{"formula": "rhombohedral CrCl3", "case": "freestanding sheet, 1-layer", "xc": "r2SCAN+rVV10", "electron affinity [eV]": 4.89}
{"formula": "HgTlCl", "case": "slab model of the (100) surface, thickness t ≈ 9 Å (ordered-cell indices), F substitution at the outermost Cl sites", "xc": "PBEsol", "electron affinity [eV]": 3.54}